Simulation summary

the reactant complex of the gas-phase reaction HN(CH3)2 + Si(OCH3)(OSiH3)3 → Si(OH)(OSiH3)3 + N(CH3)3, singlet; second reactant: a molecular model of a methoxy group; surface modeled: silica by ωB97X-D3(BJ) -> interatomic distance R(H-N) for the bond cleaved during the reaction 1.01 Å, MBO of the H–N bond that breaks in the reaction 0.95, interatomic distance R(C-O) for the bond cleaved during the reaction 1.42 Å, MBO of the C–O bond that breaks in the reaction 0.87, separation of the hydrogen and oxygen atoms between which the reaction forms a bond 2.50 Å, H-O MBO (bond formed on reaction) 0.00
first-order saddle point on the gas-phase potential energy surface for C6H5NH2 + SiCl(OSiH3)3 → HCl + Si(OSiH3)3(NHC6H5), singlet path, step 2 of 2; second reactant: a molecular model of a chloride; surface modeled: silica by ωB97X-D3(BJ) -> interatomic distance R(H-N) for the bond cleaved during the reaction 1.34 Å, MBO of the H–N bond that breaks in the reaction 0.33, interatomic distance R(Si-Cl) for the bond cleaved during the reaction 3.47 Å, MBO of the Si–Cl bond that breaks in the reaction 0.09, separation of the hydrogen and chlorine atoms between which the reaction forms a bond 1.50 Å, H-Cl MBO (bond formed on reaction) 0.66
the transition state of the gas-phase reaction NH3 + Si(OH)3(Si(OH)3) → SiH(OH)3 + Si(OH)3(NH2), singlet path, step 1 of 2; second reactant: a molecular model of an oxygen vacancy, which is an Si-Si bond; surface modeled: silica by ωB97X-D3(BJ) (remark: another of the model's groups binds in the highest saddle, which may lie too low) -> interatomic distance R(H-N) for the bond cleaved during the reaction 1.05 Å, MBO of the H–N bond that breaks in the reaction 0.89, breaking Si–Si bond length 3.03 Å, Mayer bond order of the breaking Si–Si bond 0.43, separation of the hydrogen and silicon atoms between which the reaction forms a bond 2.57 Å, H-Si MBO (bond formed on reaction) 0.00
the product complex of the gas-phase protolysis Ir(Me-amd)(CO)2 + N2H4 → Ir(NH2NH)(CO)2 + HMe-amd, singlet; HMe-amd: N,N'-dimethylacetamidine, Me-amd: N,N'-dimethylacetamidinate by ωB97X-D3(BJ) -> separation of the hydrogen and nitrogen atoms between which the reaction forms a bond 1.03 Å, H-N MBO (bond formed on reaction) 0.92
the reactant complex of the gas-phase reaction Ru(C6H6) + Si(NH2)4 → RuH(NHSi(NH2)3)(C6H6), triplet; second reactant: a molecular model of an amino group; surface modeled: silicon nitride by ωB97X-D3(BJ) -> interatomic distance R(H-N) for the bond cleaved during the reaction 1.01 Å, MBO of the H–N bond that breaks in the reaction 0.93, separation of the ruthenium and hydrogen atoms between which the reaction forms a bond 2.70 Å, Ru-H MBO (bond formed on reaction) 0.00, separation of the ruthenium and nitrogen atoms between which the reaction forms a bond 2.24 Å, Ru-N MBO (bond formed on reaction) 0.35
product complex of the gas-phase silylation Ti(N(CH3)2)4 + SiH4 → Ti(N(CH3)2)3(SiH3) + HN(CH3)2, singlet by ωB97X-D3(BJ) -> separation of the hydrogen and nitrogen atoms between which the reaction forms a bond 1.02 Å, H-N MBO (bond formed on reaction) 0.94
gas-phase reaction Ru(dmbd)(CO)2 + Si(NH2)4 → RuH(NHSi(NH2)3)(dmbd)(CO)2, second reactant: a molecular model of an amino group; surface modeled: silicon nitride; dmbd: 2,3-dimethylbutadiene by ωB97X-D3(BJ) (remark: the new group bends back onto the metal, which a surface may not allow; the path may end in a higher isomer of the product) -> d(H–N) of the broken bond in the product 3.76 Å, product Mayer bond order for the broken hydrogen–nitrogen bond 0.03, new Ru–H bond length in the product 1.62 Å, Ru–H Mayer bond order in the product (new bond) 0.84, new Ru–N bond length in the product 2.17 Å, Ru–N Mayer bond order in the product (new bond) 0.55
transition state of the gas-phase reaction Si(CH3)2(N(CH3)2)2 + Si(OH)(CH3)(OSiH3)2 → Si(CH3)(OSiH3)2(OSi(CH3)2(N(CH3)2)) + HN(CH3)2, singlet path; second reactant: a molecular model of a silanol beside a methyl; surface modeled: a low-k organosilicate by ωB97X-D3(BJ) -> forming H–N bond length 1.04 Å, BO_Mayer(H–N) of the forming bond 0.84
transition state for the gas-phase protolysis reaction SiH3N(CH3)2 + HI → SiH3I + HN(CH3)2, singlet path, step 2 of 2 by ωB97X-D3(BJ) -> separation of the hydrogen and nitrogen atoms between which the reaction forms a bond 1.02 Å, H-N MBO (bond formed on reaction) 0.91
gas-phase reaction C6H5NH2 + cyclo[OSiH2OSiH2OSiH2OSiH2] → C6H5NHSiH2OSiH2OSiH2OSiH2OH, second reactant: a molecular model of a siloxane ring of four Si; surface modeled: silica by ωB97X-D3(BJ) -> internuclear separation of the reacting H–N bond in the first reactant 1.01 Å, MBO of the reacting H–N bond in reactant 1 0.98, R_Si–O (reacting bond in reactant 2) 1.63 Å, Mayer's bond order for the reacting silicon-oxygen bond in the second-listed reactant 1.12, Hirshfeld stockholder charge on the Si atom where the second reactant reacts 0.5 e
gas-phase reaction MoO2Br2 + Si(NH2)(OSiH3)3 → MoO(NHSi(OSiH3)3)(OH)Br2, second reactant: a molecular model of an amino group on oxide; surface modeled: silicon oxynitride by ωB97X-D3(BJ) (remark: the new group bends back onto the metal, which a surface may not allow) -> d(H–N) of the broken bond in the product 4.08 Å, product Mayer bond order for the broken hydrogen–nitrogen bond 0.00, new Mo–N bond length in the product 1.90 Å, Mo–N Mayer bond order in the product (new bond) 1.20, new H–O bond length in the product 0.97 Å, H–O Mayer bond order in the product (new bond) 0.93
product complex of the gas-phase reaction NH3 + Si(OH)3(Si(OH)3) → SiH(OH)3 + Si(OH)3(NH2), singlet; second reactant: a molecular model of an oxygen vacancy, which is an Si-Si bond; surface modeled: silica by ωB97X-D3(BJ) -> interatomic distance R(H-N) for the bond cleaved during the reaction 4.60 Å, MBO of the H–N bond that breaks in the reaction 0.00, breaking Si–Si bond length 4.17 Å, Mayer bond order of the breaking Si–Si bond 0.00, separation of the hydrogen and silicon atoms between which the reaction forms a bond 1.47 Å, H-Si MBO (bond formed on reaction) 0.97